First-principles data

Within DFT (PBEsol), GeSiO4 (P-421m) is found to have an a-axis lattice constant of 4.305 Å and a c lattice constant of 5.581 Å.

The (10-11) surface of BaCd2Sb2 (P-3m1) (3.7 Å thin film) was studied in DFT-LDA, where its ionisation energy equals 4.0 eV.

Within DFT (PBEsol), ZnCdSi2Bi4 (I-4) is found to have an enthalpy of formation of 0.3 eV/atom.

Within PET-MAD-S 1.6+D3(BJ) (machine-learned potential), Zn4TeS3 (P-43m) is found to have a cell volume per atom of 21 Å^3/atom.